Computed values

- Al5 cluster adsorbed on the bare WC(0001) surface with W termination, lowest flat-lying form: r²SCAN+rVV10 shortest Al-Al bond length in the cluster 2.62 Å, nearest-neighbour distance to surface W 2.64 Å, net atomic charge summed over the cluster, Bader method 1.93 e, Hirshfeld-partitioned net spin moment on the supported cluster 0.0 μB, adhesion energy of the cluster to the support, without cluster relaxation energy (positive = attractive) 12.90 eV
- Al_2/NH-TiN(111) (full NH layer on the next N sites), lowest flat-lying form: r²SCAN+rVV10 (remark: an idealized termination) shortest Al-Al bond length in the cluster 2.95 Å, nearest-neighbour distance to surface N 1.92 Å, net atomic charge summed over the cluster, Bader method 3.02 e, Hirshfeld-partitioned net spin moment on the supported cluster 0.6 μB, adhesion energy of the cluster to the support, without cluster relaxation energy (positive = attractive) 5.23 eV
- 5-atom Al cluster on Ru(0001), with a full layer of H in fcc hollows, lowest flat-lying form: r²SCAN+rVV10 shortest Al-Al bond length in the cluster 2.63 Å, nearest-neighbour distance to surface H 2.02 Å, Hirshfeld-partitioned net spin moment on the supported cluster 0.0 μB, adhesion energy of the cluster to the support, without cluster relaxation energy (positive = attractive) 8.64 eV
- a 2-atom Al cluster on 4H-SiC(0001), with one H on each top Si atom, lowest flat-lying form: r²SCAN+rVV10 shortest Al-Al bond length in the cluster 2.67 Å, nearest-neighbour distance to surface H 2.10 Å, net atomic charge summed over the cluster, Bader method 0.20 e, Hirshfeld-partitioned net spin moment on the supported cluster 1.6 μB, adhesion energy of the cluster to the support, without cluster relaxation energy (positive = attractive) 0.56 eV